DFT results

| crystal | space group | functional | computed energy gap including spin-orbit interaction [eV] |
|---|---|---|---|
| AuCuTe | C2/m, #12 | HSE06 hybrid DFT | 0.00 |
| GeIrLa4 | P21/m, #11 | r2SCAN meta-GGA | 0.00 |
| Sb2Se | C2/m, #12 | HSE06 hybrid DFT | 0.00 |
| SeTeTi | C2/m, #12 | HSE06 hybrid DFT | 0.00 |
| La3Ni2Pt7 | R-3m | r2SCAN meta-GGA | 0.00 |
| Ag2Pd3Sn | Cmmm, #65 | r2SCAN meta-GGA | 0.00 |
| HfN6Na3U2 | C2/m, #12 | r2SCAN meta-GGA | 0.06 |
| AlSb3V12 | Pmmm, #47 | r2SCAN meta-GGA | 0.00 |